Sn₂As₂Se₅ (space group P3̄m1), P-3m1 order with 14% unlike pairs
functional: ωB97X
remark: doubtful: it includes the strain energy of another functional's geometry
ΔE relative to the P3̄m1 ordered structure (29% unlike pairs): -75.72 meV atom⁻¹

Li₂PbGeS₃Se (space group Cmc2₁), Cm order with 39% unlike pairs
functional: rSCAN
remark: doubtful: it includes the strain energy of another functional's geometry
ΔE relative to the Cm ordered structure (50% unlike pairs): 1.191 meV atom⁻¹

NbRu8 (space group I4/mmm)
functional: r²SCAN
density of states within about 0.2 eV of the Fermi energy: 1.083 states/eV per atom

Ti₃PbO (space group Pm3̄m)
functional: TM
calculated Eg: 0.0 eV